Formula & Space group & Functional & Result \\
\hline
In2B2O4SeS & Cm & SevenNet-0 (machine-learned potential) & G_VRH 10.10 GPa; polycrystalline Young's modulus (Hill) 27.39 GPa; Hill-averaged Poisson ratio 0.356; longitudinal wave velocity of the polycrystalline aggregate 3.413 km/s; S-wave velocity of the polycrystalline material 1.612 km/s; elastic Debye temperature θD 205.3 K \\
CoFe4Zr & R3m, #160 & EAM (force field) & G_VRH 84.04 GPa; polycrystalline Young's modulus (Hill) 221.4 GPa; maximum zone-centre phonon frequency ω_max of the modelled cell 467.7 cm-1; energy relative to the composition-weighted average of ZrCo5 and ZrFe5 in their F-43m forms -17.08 meV/atom; Hill-averaged Poisson ratio 0.317; longitudinal wave velocity of the polycrystalline aggregate 6.192 km/s \\
ordered Ba3Mg0.5Zn0.5S4 & R32, #155 & MACE-MPA-0 (machine-learned potential) & G_VRH 20.37 GPa; polycrystalline Young's modulus (Hill) 51.76 GPa; elastic constant C11 70.93 GPa; elastic constant C12 24.76 GPa; elastic constant C13 22.14 GPa; elastic constant C33 59.77 GPa \\
Rh5Sb3 & Cmmm, #65 & PET-OMat-S (machine-learned potential) & G_VRH 27.09 GPa; polycrystalline Young's modulus (Hill) 76.83 GPa; Hill-averaged Poisson ratio 0.418; longitudinal wave velocity of the polycrystalline aggregate 4.197 km/s; S-wave velocity of the polycrystalline material 1.575 km/s; elastic Debye temperature θD 208.1 K \\